First-principles data

compound & symmetry & case & functional & remark & result \\
\hline
wurtzite gallium nitride & No. 186 & Ca-Sc pair (Ca_Ga–Sc_Ga), charge -1, atom: Ca with 4 N at 2.22 to 2.24 Å, part of the defect & HSE06 ΔSCF on r2SCAN geometries & such values missed their lab check, which had only other elements & Ca 2p XPS chemical shift vs. Ca on the Ga site (q = -1) 0.04 eV \\
β-gallium oxide & - & Ca-In pair (Ca_Ga–In_Ga), charge -1, on the Ga site with 6 O at 1.94 to 2.07 Å, atom: Ca with 6 O at 2.16 to 2.33 Å, part of the defect & PBEsol ΔSCF on r2SCAN geometries & such values missed their lab check, which had only other elements & Ca 2p XPS chemical shift vs. Ca on the Ga site (q = -1) 0.03 eV \\
monoclinic hafnium oxide & - & Ca-S pair (Ca_Hf–S_O), charge -2, on the O site with 3 Hf at 2.04 to 2.14 Å, atom: Ca with 6 O at 2.20 to 2.43 Å and 1 S at 2.70 Å, part of the defect & r2SCAN ΔSCF & such values missed their lab check, which had only other elements & Ca 2p XPS chemical shift vs. Ca on the Hf site (q = -2) 0.13 eV; initial-state contribution to the Ca 2p core-level shift relative to substitutional Ca on the Hf site in charge state -2 0.30 eV; core-hole screening contribution to the Ca 2p binding-energy shift with respect to substitutional Ca_Hf with charge -2 -0.17 eV \\
rhombohedral lanthanum aluminate & No. 167 & Ca-N pair (Ca_La–N_O), charge +2, atom: Ca with 1 N at 2.29 Å, 9 O at 2.34 to 2.87 Å and 1 Al at 2.88 Å, part of the defect & r2SCAN ΔSCF & such values missed their lab check, which had only other elements & Ca 2p XPS chemical shift vs. Ca on the La site (q = -1) -0.57 eV; initial-state contribution to the Ca 2p core-level shift relative to substitutional Ca on the La site in charge state -1 -0.59 eV; core-hole screening contribution to the Ca 2p binding-energy shift with respect to substitutional Ca_La with charge -1 0.02 eV \\